Simulation summary

Compound; Case; Functional; Remark; Result
amorphous SiO2 with 4.1×10¹⁴ OH/cm²; "reaction [C2H3O2]* + Hf(MeCp)2Me(OMe) → Me* + [C2H3O2]Hf(MeCp)2(OMe) (Hf(MeCp)2Me(OMe) = methoxo(methyl)bis(methylcyclopentadienyl)hafnium) at a full inhibitor layer of acetic acid (bound by AcOH + OH* → C2H3O2* + H2O; 3.4 per nm²), less one molecule per cell,, slab cell with a surface area of 1.45 nm²"; optB88-vdW//r2SCAN+rVV10; "not checked against measurements; an unconfirmed saddle; one patch of a glass that a learned potential made; the slab has a lower form"; "apparent activation energy relative to the separated reactants 0.79 eV; barrier height measured from the adsorbed state 2.13 eV"
amorphous Al2O3 with 7.2×10¹⁴ OH/cm²; "reaction O-H* + MoO2Cl2 → O-MoO2Cl* + HCl at a full inhibitor layer of bis(dimethylamino)dimethylsilane (bound by SiMe2(NMe2)2 + H* → SiC4H12N* + C2H7N; 1.8 per nm²), less one molecule per cell,, slab cell with a surface area of 1.11 nm²"; r2SCAN+rVV10; "not checked against measurements; one patch of a glass that a learned potential made; the slab has a lower form"; "apparent activation energy relative to the separated reactants -0.75 eV; barrier height measured from the adsorbed state 0.70 eV; energy of the adsorbed products relative to the separated reactants -1.28 eV; energy of the separated products relative to the separated reactants -0.79 eV"